Simulation summary

a shorted capacitor of polar (Pca21) Hf0.5Zr0.5O2 (111) between Pt(111) electrodes (6 cation planes thick, ordered alloy, fcc Pt strained to fit the film, abrupt single-domain model, polarization counted from cubic fluorite, with 1/2 O added for each outermost cation at its top interface, polarized toward the top interface) was studied in RPBE on r²SCAN+rVV10 geometries (remark: not checked against measurements; an electrode reconstructed; the film became distorted at an interface; an electrode reconstructed in the reference capacitor; includes any change in the interface's reconstruction), where its uncorrected oxygen incorporation energy at the stoichiometric interface with respect to O<sub>2</sub> at 0 K equals -1.06 eV per O added.